Simulation summary

OFR2 run on Ru₂CoAl₃ (space group Cmmm) finished: ΔHf = -0.63 eV atom⁻¹
PET-OMAD-S (machine-learned potential) run on MgHgS2 (space group Pmc21) finished: volume = 23.8 Å3/atom
GAM run on V₂Al (space group Cmcm), +3% biaxial strain in the (010) plane finished: electronic DOS in a window of about ±0.2 eV centered on the Fermi energy = 1.112 states/eV per atom, ΔE vs. the undeformed cell = 12.22 meV per atom, average in-plane stress (tensile positive) = 4.727 GPa
PBEsol run on ZnTeO4 (space group P2/c), +3.6% biaxial strain in the (010) plane, other dimensions held (remark: without LO-TO splitting) finished: highest phonon wavenumber at q = 0 (without LO–TO splitting) = 686 cm⁻¹
PBEsol run on ordered Ti₀.₅Hf₀.₅Ga₃ (space group P4/mmm) finished: ΔHf = -0.38 eV atom⁻¹
HSE06 run on LaScP₂ (space group P4/mmm) finished: bulk modulus = 84 GPa
TASK run on Mg₃AlN₃ (space group P4/mmm) finished: electronic DOS in a window of about ±0.2 eV centered on the Fermi energy = 0.342 states/eV per atom
HSEsol run on fluorite-type FeSi₂ finished: softest optical mode frequency at q = 0 (negative if unstable) = 286.9 cm⁻¹